| Crystal | Space group | System | Method | dNN(Cl) at the dislocation core, q = +1 [Å] | Löwdin Q(Cl), core site, charge state +1 [e] | Core-centre distance of the minimum-energy site, charge +1 [Å] | ΔV/V (Voronoi) of its most favorable site in the clean core (q = +1) [%] |
|---|---|---|---|---|---|---|---|
| Ge | Fd-3m | Cl interstitial at the perfect screw (0°) dislocation, Burgers vector 1/2⟨110⟩, line along ⟨110⟩, core structure: glide set, reconstructed with a double period, one defect per 16.1 Å of line | r²SCAN | 2.40 | -0.14 | 0.0 | 5.4 |